{"compound": "OH-terminated amorphous SiO2 (4.1 OH nm⁻²)", "system": "reaction O-[C4H12NSi]* + Ru(EtCp)2 → O-Ru(EtCp)* + [C4H12NSi]EtCp (Ru(EtCp)2 = bis(ethylcyclopentadienyl)ruthenium) at a full inhibitor layer of bis(dimethylamino)dimethylsilane (bound by SiMe2(NMe2)2 + H* → SiC4H12N* + C2H7N; 2.1 per nm²), less one molecule per cell,, 1.45 nm² of surface per supercell", "method": "ωB97M-V//r2SCAN+rVV10", "remark": "not checked against measurements; one patch of a glass that a learned potential made; the reference layer relaxed to a lower form; the slab has a lower form", "energy change of reaction from isolated reactants to adsorbed products [eV]": 2.41, "overall reaction energy, separated reactants to separated products [eV]": 3.51}
{"compound": "the reaction acac* → CH3C(O)CHC(CH2)O* + H* on Ru(0001)", "system": "acac: acetylacetonate", "method": "optB88-vdW//rev-vdW-DF2", "remark": "not checked against measurements", "energy of reaction with all species adsorbed separately [eV]": -0.45}
{"compound": "reaction Mo(cyclo[CCHCHCHCHCH])* → Mo* + cyclo[CCHCHCHCHCH]* on Mo(321) precovered with 7.2 C per nm²", "system": "slab area 1.11 × 10⁻¹⁴ cm² per cell", "method": "RPBE//rev-vdW-DF2", "remark": "this method puts whole depositions too far uphill; the surface itself rearranges; the layer rearranges into a higher form than its reference, and a lower one may exist", "energy of reaction with all species adsorbed separately [eV]": -0.26}
{"compound": "elementary step Rh(PF3)2* + * → Rh(PF3)* + PF3* on Rh(111)", "method": "optB88-vdW//rev-vdW-DF2", "remark": "this method puts whole depositions too far uphill", "energy of reaction with all species adsorbed separately [eV]": -0.03}